Calculated properties

- tetragonal CaZrIr4Si4 [P4/mmm], Ir-site Pd (PdIr), 1 of 12 replaced: GGA-PBEsol ΔE_sub 0.4 eV
- orthorhombic NaCd7O8 [Fmmm], near configuration: LDA density of states within about 0.4 eV of the Fermi energy 0.530 states/eV per atom
- Sc3NbPd12 [P4/mmm], neutral Pd-on-Sc antisite (site 1 of 2), 32-atom cell, from the pure elements: r²SCAN formation energy E_f 3.6 eV
- MgYAu2 [P63/mmc], Mn substituting for Mg, 1 in 8: PET-OMat-S (machine-learned potential) ΔE_sub 1.1 eV
- Ca2ScPt7P3 [I-4m2], neutral P vacancy (4-fold site), 26-atom cell, from the pure elements: HSE (remark: doubtful: it includes the strain energy of another functional's geometry) formation energy E_f 3.4 eV
- trigonal GaAl2N3 [P31m], neutral missing Al atom (VAl) (site 2 of 2), supercell size: 36 atoms, reference: pure elements: r2SCAN+D4 (remark: doubtful: it includes the strain energy of another functional's geometry) formation energy E_f 9.6 eV
- monoclinic Ca5Pt2 [C2/c]: r²SCAN density of states within about 0.4 eV of the Fermi energy 0.519 states/eV per atom
- hexagonal Sc3IrRh2Sn3 [P-62m], (10-10) surface plane, thickness t = 19.2 Å: GGA-PBEsol density of states within about 0.2 eV of the Fermi energy 0.700 states/eV per atom